evGW@r2SCAN predicts that Al3 O7 Sb1 in R3m, No. 160 (using the Al3PO7 cell parameters) has a computed direct gap E_g,dir of 5.120 eV.
HISS+SOC gives Cd3 S2 Te2 Zn1 in R3m, No. 160 ((0001) plane strained biaxially by -1%) a computed direct gap E_g,dir of 0.912 eV.